CdZn4SeTe4 (space group R3m) (+2.4% biaxial strain in the (10-10) plane) was studied in DFT-HSE06, where its lattice strain perpendicular to the (10-10) planes equals -1.832 %. Experimentally, unstrained BaO (Fm-3m) has a refractive index of 1.98 (at 589 nm, made by fusion). Experimentally, unstrained BaO (rocksalt, Fm-3m) has an electronic permittivity of 3.83. Within EV93, rock-salt BaO (space group Fm-3m) (+2.4% biaxial strain in the (001) plane, other dimensions held) is found to have an average high-frequency dielectric constant of 3.982, a zero-frequency electronic refractive index (directional average) of 1.996 and a signed birefringence (n_ε − n_ω) of 0.019. YTiMoIr2 (space group I-4m2, no. 119) was studied in DFT-PBEsol, where its atomic volume equals 18.8 A^3/atom. Ca4Mg2Te5S (space group C2/m) was studied in DFT-HSE06, where its computed band gap equals 2.56 eV. Within DFT-HSE06, Pb6S2TeSe3 (space group Cm, no. 8) is found to have an atomic volume of 29.2 A^3/atom. Within HISS, Y3AlN4 (space group R3m, no. 160) (using the In3AlN4 cell parameters) is found to have a computed lowest direct band-gap energy E_dir of 4.064 eV. Within DFT (LDA), AgHf2Ti (space group P4/mmm, no. 123) is found to have a lowest optical phonon frequency at Γ (imaginary shown as negative) of 92.56 1/cm. ordered Sc0.5Al0.5N (space group P4/mmm, no. 123) was studied in DFT-PBEsol, where its computed lowest direct band-gap energy E_dir equals 0.575 eV.